When the surface reaction cyclo[C(CH2CH3)CH2CH2CH2CHCH](ads) → cyclo[C(CH2CH3)CH2CH2CHCHCH](ads) + H(ads) on Ru(0001) is calculated with harmonic transition-state theory on r²SCAN+rVV10//rev-vdW-DF2 (remark: the same calculation in rev-vdW-DF2 missed its lab check on barriers), the log10(k_f/s⁻¹) at 200 °C is 8.2, the log10(k_f/s⁻¹) at 300 °C is 9.1, the log10(k_f/s⁻¹) at 400 °C is 9.8 and the log10 of the backward rate constant in site⁻¹ s⁻¹ at 300 °C and unit coverages is 4.7.
We ran harmonic transition-state theory on r²SCAN+rVV10//rev-vdW-DF2 on the reaction COH* → OH* + C* on Mo(321) (remark: the same calculation in rev-vdW-DF2 missed its lab check on barriers) and found that its log10(k_f/s⁻¹) at 200 °C is 9.8, its log10(k_f/s⁻¹) at 300 °C is 10.4, its log10(k_f/s⁻¹) at 400 °C is 10.8 and its log10 of the backward rate constant in site⁻¹ s⁻¹ at 300 °C and unit coverages is -6.8.